Calculated properties

| compound | case | theory | remark | upper limit of log10 k∞ (k∞ in s⁻¹) at 200 °C | upper limit of log10 k∞ (k∞ in s⁻¹) at 300 °C | upper limit of log10 k∞ (k∞ in s⁻¹) at 400 °C |
|---|---|---|---|---|---|---|
| gas-phase reaction Mg(SMe)2 → Mg(SMe) + SMe | - | a collision-limit estimate on ωB97M(2)//PBE0-D3(BJ) | not checked against measurements | -15.2 | -9.3 | -5.2 |
| gas-phase reaction PCl2(NiPr2) → PCl2 + NiPr2 | - | a collision-limit estimate on r2SCAN-D4//PBE0-D3(BJ) | not checked against measurements | -9.4 | -4.2 | -0.6 |
| gas-phase reaction Si(OMe)3(OSiH3) → Si(OMe)3 + OSiH3 | - | a collision-limit estimate on r2SCAN-D4//PBE0-D3(BJ) | not checked against measurements | -42.7 | -31.9 | -24.3 |
| gas-phase reaction Cu(iPr-amd)2 → Cu(iPr-amd) + iPr-amd | iPr-amd: N,N'-diisopropylacetamidinato | a collision-limit estimate on ωB97M-V//PBE0-D3(BJ) | not checked against measurements | -7.9 | -2.7 | 0.9 |